DFT results

Q: What does HSE06 defect energies in mass-action equilibrium give for a crystal of GaSe grown at anion share 0.8 and a temperature of 850 °C, with zinc doping of 10^17.85 per cm³?
A: The log10 of the free hole concentration p in cm⁻³ is 16.14 and the log10 of the number of compensating elementary charges per cm³ is 15.75.

Task: estimate the VASP (PBEsol with hybrid band edges) result for GaP doped to 10^18.4 cm⁻³ with magnesium, grown at 720 °C in 10^−1 bar of hydrogen with the anion chemical potential a fraction 0.5 of the way from the anion-poor to the anion-rich limit, and subsequently annealed at 550 °C.
Answer: log10 of the free hole concentration p in cm⁻³ 17.73, acceptor level above the valence band maximum 0.0392 eV and dopant supersaturation 0.302 eV

Task: estimate the VASP (PBEsol) result for GaAs:Zn,O ([Zn] = 10^16.5 cm⁻³, [O] = 10^15 cm⁻³) grown at 800 °C with anion share 0.05.
Answer: log10 of the free hole concentration p in cm⁻³ 17.18, log10 of the number of compensating elementary charges per cm³ 14.85 and dopant supersaturation 0.519 eV

Q: What does our DFT code (r2SCAN) give for GaSb with 45% GaAs, doped with 10^17.8 cm⁻³ Zn, grown at 700 °C with anion share 0.5 and 10^−1 bar of hydrogen, annealed at 450 °C?
A: The log10 of the free hole concentration p in cm⁻³ is 17.76 and the dopant supersaturation is -1.11 eV.

Q: What does our DFT code (r2SCAN) give for AlSb, doped with 10^18.65 cm⁻³ Si, grown at 900 °C with anion share 0.5?
A: The log10 of the free hole concentration p in cm⁻³ is 18.65, the acceptor level above the valence band maximum is 0.0297 eV and the dopant supersaturation is -0.302 eV.

Task: estimate the DFT code (r2SCAN) result for SnO doped to 10^18.5 cm⁻³ with sodium, grown at 300 °C in 10^−2 bar of hydrogen with the anion chemical potential a fraction 1 of the way from the anion-poor to the anion-rich limit, and subsequently annealed at 250 °C (remark: hydrogen from H2 or its compound with the anion, whichever gives it the lower chemical potential).
Answer: log10 of the free hole concentration p in cm⁻³ 19.36, log10 of the solid solubility limit in atoms/cm³ 19.14 and dopant supersaturation -0.0864 eV

Q: What does our DFT code (r2SCAN) give for GaSb doped to 10^18.8 cm⁻³ with magnesium, grown at 690 °C in 10^−1 bar of hydrogen with the anion chemical potential a fraction 0.5 of the way from the anion-poor to the anion-rich limit, and subsequently annealed at 450 °C?
A: The log10 of the free hole concentration p in cm⁻³ is 19.02, the log10 of the number of compensating elementary charges per cm³ is 12.51, the log10 of the solid solubility limit in atoms/cm³ is 19.97 and the dopant supersaturation is -0.377 eV.

Task: estimate the VASP (PBEsol) result for WSe2, doped with 10^19.5 cm⁻³ Nb, grown at 1100 °C with anion share 0.85.
Answer: log10 of the free hole concentration p in cm⁻³ 19.39 and dopant supersaturation -0.870 eV

Task: estimate the VASP (PBEsol with hybrid band edges) result for a 4H-SiC crystal grown in hydrogen (10^−1 bar, 2000 °C, anion share 0.5) with Al incorporated at 10^17.7 cm⁻³ and then heat-treated at 1200 °C (remark: hydrogen from H2 or its compound with the anion, whichever gives it the lower chemical potential).
Answer: log10 of the free hole concentration p in cm⁻³ 15.65, log10 of the number of compensating elementary charges per cm³ 14.91, log10 of the solid solubility limit in atoms/cm³ 20.01 and dopant supersaturation -1.61 eV

Q: What does VASP (PBEsol with hybrid band edges) give for Si, doped with 10^18.7 cm⁻³ Ga, grown at 520 °C with 10^−1 bar of hydrogen, annealed at 300 °C?
A: The log10 of the free hole concentration p in cm⁻³ is 18.57, the acceptor level above the valence band maximum is 0.0431 eV, the log10 of the number of compensating elementary charges per cm³ is 12.12 and the dopant supersaturation is 0.163 eV.

Task: estimate the DFT code (r2SCAN) result for a crystal of ZnTe grown at anion share 0.42 and a temperature of 485 °C, with phosphorus doping of 10^16.8 per cm³.
Answer: log10 of the free hole concentration p in cm⁻³ 16.83, acceptor level above the valence band maximum 0.0447 eV and dopant supersaturation -0.755 eV

Task: estimate the VASP (PBEsol with hybrid band edges) result for 700 °C-grown CdTe + 20% CdSe alloy (anion share 0.1, As dopant at 10^17.3 atoms/cm³).
Answer: log10 of the free hole concentration p in cm⁻³ 15.70, acceptor level above the valence band maximum 0.151 eV, log10 of the solid solubility limit in atoms/cm³ 18.63 and dopant supersaturation -0.389 eV

Task: estimate the HSE (25% exact exchange in Si, 33% in Ge) defect energies in mass action result for Ge, doped with 10^20.05 cm⁻³ Ga, grown at 700 °C.
Answer: log10 of the free hole concentration p in cm⁻³ 20.05 and log10 of the solid solubility limit in atoms/cm³ 20.56

Task: estimate the DFT code (r2SCAN) result for InSe, doped with 10^17.3 cm⁻³ Cd, grown at 650 °C with anion share 0.6.
Answer: log10 of the free hole concentration p in cm⁻³ 17.17, log10 of the number of compensating elementary charges per cm³ 16.15, log10 of the solid solubility limit in atoms/cm³ 18.27 and dopant supersaturation -0.230 eV

Task: estimate the HSE (33% exact exchange) defect energies in mass action result for 180 °C-grown CuI + 10% CuBr alloy (anion share 0.72, S dopant at 10^15 atoms/cm³).
Answer: log10 of the free hole concentration p in cm⁻³ 19.43, log10 of the solid solubility limit in atoms/cm³ 16.89 and dopant supersaturation -0.170 eV

Q: What does VASP (PBEsol) give for 4H-SiC, doped with 10^19.9 cm⁻³ Al, grown at 1600 °C with anion share 1?
A: The log10 of the free hole concentration p in cm⁻³ is 19.25, the acceptor level above the valence band maximum is 0.160 eV and the dopant supersaturation is -0.181 eV.